Calculated properties

formula & case & method & remark & result \\
\hline
fluorinated ($\bar{1}$11)-oriented slab of monoclinic HfO$_{2}$ with 18.3 × 10¹⁴ fluorine atoms per cm² & ligand transfer F* + Al(C2H5)3 → C2H5* + AlF(C2H5)2, which hands C2H5 to a top Hf atom (originally bonded to 5 F and 3 O), 1.31 nm² supercell & r²SCAN+rVV10 & the starting site has a lower form; the surface is metastable, as it has a lower form & ZPVE correction to the activation barrier from the adsorbed state 0.02 eV; ΔZPE of the transition state relative to the separated reactants 0.05 eV; zero-point vibrational energy correction to the adsorption energy before reaction 0.03 eV; ZPE correction to the reaction energy (separated reactants → separated products) 0.02 eV \\
dimer opening by OH⁻ in water at the Si-Si bond of SiF-Si (silicon cluster model: Si9 cage from Si(100), H-terminated) & 3 additional explicit water molecules, 1 M etchant, associative mechanism & ωB97M-V/SMD//B3LYP-D4 & this method missed its lab check & Gibbs free energy of the product complex relative to the separated reactants at 25 °C -111.0 kJ/mol \\